monoclinic Co3YO6 (P21/c, no. 14)
functional: HSE06
calculated energy gap: 3.5 eV

Ca3Lu2Si3O12 (Ia-3d)
functional: r2SCAN
calculated energy gap: 4.3 eV

orthorhombic CuBiPbTe3 (Pnma, no. 62)
functional: HSE06
calculated energy gap: 0.9 eV

orthorhombic Ga2TeSe2 (Pmmn, no. 59)
functional: HSE06+D3
calculated energy gap: 0.5 eV

orthorhombic NiMg2O3 (Immm, no. 71)
functional: r²SCAN+U
calculated energy gap: 4.0 eV

monoclinic Al2Ga10ZnAs2Se13 (Cm, no. 8)
functional: DD-r²SCANH with spin-orbit coupling
calculated energy gap: 1.7 eV

CaPd3O6 (Cmmm)
functional: HSE06
calculated energy gap: 1.2 eV

Si2OS3 (P-4n2)
functional: HSE06
calculated energy gap: 3.8 eV

monoclinic SnIn3Pt3PdTi4Li3 (Cm, no. 8)
functional: HSE06
calculated energy gap: 1.1 eV

SrBi2O4 (C2/c)
functional: HSE06+D3
calculated energy gap: 3.7 eV

orthorhombic CuAsSe (Pnma, no. 62)
functional: HSE06
calculated energy gap: 0.1 eV

orthorhombic IrTeSe (Pnma, no. 62)
functional: HSE06
calculated energy gap: 0.8 eV